Simulation summary

When MoCuSi2 [P4/nmm] is calculated with r2SCAN meta-GGA, the theoretical density is 6.71 g cm⁻³, the atomization energy per atom is 4.94 eV/atom and the density of states at the Fermi level is 0.41 per eV per atom.
When AlCrF6 [Fm-3m, #225] is calculated with GGA-PBE, the magnetization M is 0.00 μB per atom.
When MgBe4CN2 [R-3m, #166] is calculated with diffusion Monte Carlo on cohesion (with LDA's fixed nodes), the DMC atomization energy per atom is 4.90 eV/atom.
We ran r2SCAN+rVV10 on LiGaBr3 [P21/m, #11] and found that its formation energy is -1.23 eV/atom.
We ran r2SCAN+rVV10 on Na3Ni11Co3O28 [P1, #1] and found that its theoretical density is 4.84 g cm⁻³, its formation energy with respect to competing phases is 11 meV per atom and its atomization energy per atom is 4.54 eV/atom.
When Pb2WO5 [P4mm, #99] is calculated with r2SCAN+rVV10, the theoretical density is 8.06 g cm⁻³ and the atomization energy per atom is 5.42 eV/atom.
We ran r2SCAN meta-GGA on β-sodium tetrahydridoborate [P42/nmc, #137] and found that its theoretical density is 1.17 g cm⁻³, its formation energy with respect to competing phases is -84 meV per atom and its atomization energy per atom is 3.15 eV/atom. When NaBH4 (phase not stated) is measured, the density is 1.07 g/cm³ (298 K, cubic crystals).
We ran the learned potential PET-MAD (at r2SCAN's structures) on Hf3Pt4 [R-3, #148] and found that its MLIP formation energy is -1.160 eV/atom, its ML-potential energy difference with respect to the mixture or the alternative candidate is 39 meV per atom and its residual pressure from a machine-learned potential at the DFT-optimized cell is -0.2 GPa.
When Ca2CrWO6 [P21/c] is calculated with r2SCAN+U, the formation energy is -2.79 eV/atom.
We ran r2SCAN meta-GGA on ilmenite-type MnVO3 [P-1, #2] and found that its theoretical density is 4.91 g cm⁻³.
We ran r2SCAN meta-GGA on Hf5Rh2In4 [Pbam, #55] and found that its theoretical density is 11.72 g cm⁻³, its formation energy with respect to competing phases is -28 meV per atom, its atomization energy per atom is 5.31 eV/atom and its density of states at the Fermi level is 0.24 per eV per atom.
When ScReZn [Cmcm, #63] is calculated with r2SCAN meta-GGA, the shear modulus μ is 68 GPa and the Young's modulus of elasticity is 179 GPa.
We ran r2SCAN+U on Ag2ScCrO4 [R-3m, #166] and found that its volume per atom is 12.9 Å³/atom.
We ran r2SCAN+D4 on C12N8S2 [C2/m, #12] and found that its magnitude of the lattice energy is 171.6 kJ/mol and its lattice energy E_latt excluding the dispersion term is 94.2 kJ/mol.
We ran r2SCAN meta-GGA on rock-salt ScP [Fm-3m] and found that its shear modulus μ is 70 GPa and its Young's modulus of elasticity is 171 GPa.
We ran r2SCAN meta-GGA on SrTiGeO5 [C2/c, #15] and found that its magnetization M is 0.00 μB per atom.